Simulation summary

According to r²SCAN, HfZr$_2$CoNi$_2$Al$_3$ (Amm2) (-1% equibiaxial strain in (001)) has a volume of 15.5 Å³ per atom.

At the PET-OMat-S (machine-learned potential) level, PtCu$_8$ (I4/mmm) shows a K$_0$ of 153 GPa.

According to PET-OMAD-S (machine-learned potential), Mo4W5 (P-3m1) has a volume of 15.5 Å³ per atom.

According to TM, CaTi2O4-type magnesium aluminate (+2.4% equibiaxial strain in (001)) has a calculated band-gap energy of 4.91 eV.

According to r²SCAN, ZnBiAlSeTe$_3$ (P1) has a calculated band-gap energy of 0.77 eV.

At the PBEsol level, ordered Mg$_{0.4}$Cd$_{0.6}$S (I-4m2) (keeping the Mg$_2$Cd$_3$Se$_5$ lattice) shows a VRH shear modulus G of 19.76 GPa, an aggregate Young's modulus Y (VRH) of 48.87 GPa, a stiffness matrix element C11 of 62.10 GPa, a stiffness matrix element C12 of 9.19 GPa and a stiffness matrix element C13 of 22.28 GPa.

At the PBEsol level, FeCo$_4$Cu$_3$ (Pmmm) (+2% equibiaxial strain in (100)) shows a magnetic moment per atom of 1.15 Bohr magnetons per atom.

At the r²SCAN level, ordered Zr$_{0.5}$Ti$_{0.5}$Pd (P4/mmm) (-1% equibiaxial strain in (001)) shows a calculated band-gap energy of 0.00 eV.

At the PET-OMat-S (machine-learned potential) level, LiSmAg$_2$P$_2$ (P-3m1) shows a formation energy of -0.69 eV per atom.

According to PBEsol, La$_4$AgAuSn$_4$ (Cm) has a formation energy of -0.78 eV per atom.

According to r²SCAN, Rh$_4$PdNi (Amm2) has a density of states within about 0.2 eV of the Fermi energy of 1.305 states/eV per atom, a spin polarization near the Fermi level of -4.45 % and a largest single-site spin moment (m$_{max}$) of 1.082 μ_B.

According to PBEsol, Co$_4$CO (Fdd2) (remark: doubtful) has a magnetic moment per atom of 0.63 Bohr magnetons per atom.

At the HSE06+BSE level, AsFCl2 (Cm) (at 1 GPa) shows an exciton binding energy (lowest direct state) of 0.676 eV, an optical gap (lowest bright exciton) of 3.807 eV and a refractive index n at 589 nm with electron-hole interaction of 2.113.

At the HSE06 level, Sr$_2$CaB$_6$O$_{12}$ (R-3) (keeping the Ba$_2$CaB$_6$O$_{12}$ lattice) shows a calculated band-gap energy of 6.61 eV.

According to r²SCAN, Mg$_2$SnS$_4$ (Cmc2$_1$) (remark: doubtful) has a m$_h$* (harmonic average over directions) of 0.866 m_0.

At the HSE06 level, MnCo2Ga3 (P4/mmm) (remark: doubtful) shows a VRH shear modulus G of 62.95 GPa, an aggregate Young's modulus Y (VRH) of 159.2 GPa, a stiffness matrix element C11 of 183.0 GPa, a stiffness matrix element C12 of 73.57 GPa, a stiffness matrix element C13 of 87.38 GPa and a stiffness matrix element C33 of 151.0 GPa.